{"formula": "Hf₀.₇₅Zr₀.₂₅O₂ with the monoclinic P21/c structure, Gd acceptors on 12.5% of the cation sublattice, O-site vacancies (3.12%) providing charge compensation", "case": "stress-free, one quasi-random Hf21Zr7Gd4O62 cell", "xc": "PBEsol", "mean static permittivity (at fixed strain)": 18.8, "lowest principal static permittivity (at fixed strain)": 16.2, "middle principal static permittivity (at fixed strain)": 19.2, "highest principal static permittivity (at fixed strain)": 21.0}
{"formula": "a (100) superlattice of anatase TiO2 and SiO2", "case": "2 and 1 cation planes in turn, stress-free, space group P1, the ideal anatase cell's axes, single domain at 0 K and fixed strain", "xc": "PBEsol", "remark": "the same calculation in r2SCAN+rVV10 missed its lab check", "mean static permittivity": 29.2, "static permittivity normal to the layers": 29.1, "static permittivity along a": 29.1, "static permittivity along b": 36.0, "static permittivity along c": 22.4}
{"formula": "Y-Mo co-doped m-ZrO₂ (P21/c), 6.25 cat% Y and 3.12 cat% Mo", "case": "stress-free, one quasi-random Zr29Y2MoO64 cell", "xc": "r2SCAN", "mean static permittivity (at fixed strain)": 20.9, "lowest principal static permittivity (at fixed strain)": 16.8, "middle principal static permittivity (at fixed strain)": 21.9, "highest principal static permittivity (at fixed strain)": 24.0}
{"formula": "a (110) superlattice of perovskite BaTiO3 and BaSnO3", "case": "3 and 1 cation planes in turn, stress-free, space group Pmm2, pseudocubic axes a ≤ b, single domain at 0 K and fixed strain", "xc": "PBEsol", "remark": "the same calculation in r2SCAN+rVV10 missed its lab check; the cell is polar, so this may be a frozen ferroelectric's response", "mean static permittivity": 90.9, "static permittivity normal to the layers": 72.7, "static permittivity along a": 124, "static permittivity along b": 124, "static permittivity along c": 23.8}
{"formula": "polar orthorhombic (Pca21) ZrO₂ with Ba on 6.25% of the cation sites and Ta on 12.5% of the cation sites", "case": "stress-free, one quasi-random Zr26Ta4Ba2O64 cell", "xc": "LDA", "mean static permittivity (at fixed strain)": 26.4, "static permittivity along the long axis a (at fixed strain)": 23.5, "static permittivity along b (at fixed strain)": 29.0, "static permittivity along the polar axis c (at fixed strain)": 26.5}
{"formula": "rutile cell of 16 TiO₂ formula units in which 1 Lu and 1 Ta occupy Ti sites", "case": "lowest arrangement found, stress-free, space group Cm, the ideal rutile cell's axes a ≤ b, single domain at 0 K and fixed strain", "xc": "r2SCAN+rVV10 with PBEsol's Born charges and ε∞", "remark": "this method missed its lab check; the rutile cell can't hold a distortion that may lower it; a very soft mode makes the permittivity uncertain along one axis; functionals disagree on how polar it is; the cell is polar, so this may be a frozen ferroelectric's response; undoped rutile TiO2 comes out much too soft", "mean static permittivity": 407, "static permittivity along a": 369, "static permittivity along b": 369, "static permittivity along c": 484}
{"formula": "tetragonal (P42/nmc) Hf0.5Zr0.5O2 with Sc on 12.5% of the cation sites and W on 6.25% of the cation sites", "case": "stress-free, one quasi-random Hf13Zr13Sc4W2O64 cell", "xc": "r2SCAN+rVV10", "remark": "this method missed its lab check; the tetragonal cell is distorted, and is tetragonal only on average", "mean static permittivity (at fixed strain)": 46.4, "lowest principal static permittivity (at fixed strain)": 19.7, "middle principal static permittivity (at fixed strain)": 46.4, "highest principal static permittivity (at fixed strain)": 73.1}
{"formula": "B1 CaO with 4 substitutional Sr on the Ca sublattice per 16-formula-unit supercell", "case": "one quasi-random cell, stress-free, space group Fmm2, pseudocubic axes a ≤ b ≤ c, single domain at 0 K and fixed strain", "xc": "PBEsol", "remark": "the same calculation in r2SCAN+rVV10 missed its lab check", "mean static permittivity": 18.6, "static permittivity along a": 18.5, "static permittivity along b": 18.5, "static permittivity along c": 19.0}
{"formula": "perovskite BaZrO3 with 1 Zn for Zr and 2 Nb for Zr in 8 formula units", "case": "lowest arrangement found, stress-free, space group P4/m, pseudocubic axes a ≤ b ≤ c, single domain at 0 K and fixed strain", "xc": "r2SCAN+rVV10 with PBEsol's Born charges and ε∞", "remark": "this method missed its lab check; its symmetry isn't settled", "mean static permittivity": 70.7, "static permittivity along a": 64.2, "static permittivity along b": 74.0, "static permittivity along c": 74.0}
{"formula": "HfO₂ with the monoclinic P21/c structure, Ag acceptors on 6.25% of the cation sublattice, O-site vacancies (4.69%) providing charge compensation", "case": "stress-free, one quasi-random Hf30Ag2O61 cell", "xc": "LDA", "mean static permittivity (at fixed strain)": 16.8, "lowest principal static permittivity (at fixed strain)": 14.4, "middle principal static permittivity (at fixed strain)": 17.6, "highest principal static permittivity (at fixed strain)": 18.5}
{"formula": "polar orthorhombic (Pca21) Hf₀.₅Zr₀.₅O₂ with Al on 12.5% of the cation sites and Mo on 6.25% of the cation sites", "case": "stress-free, one quasi-random Hf13Zr13Al4Mo2O64 cell", "xc": "r2SCAN", "mean static permittivity (at fixed strain)": 28.8, "static permittivity along the long axis a (at fixed strain)": 20.1, "static permittivity along b (at fixed strain)": 32.2, "static permittivity along the polar axis c (at fixed strain)": 34.1}
{"formula": "P42/nmc tetragonal HfO₂, Na on 6.25% of cation sites, compensating O vacancies on 4.69% of O sites", "case": "stress-free, one quasi-random Hf30Na2O61 cell", "xc": "r2SCAN+rVV10", "remark": "this method missed its lab check; the tetragonal cell is distorted, and is tetragonal only on average", "mean static permittivity (at fixed strain)": 26.0, "lowest principal static permittivity (at fixed strain)": 22.7, "middle principal static permittivity (at fixed strain)": 23.6, "highest principal static permittivity (at fixed strain)": 31.9}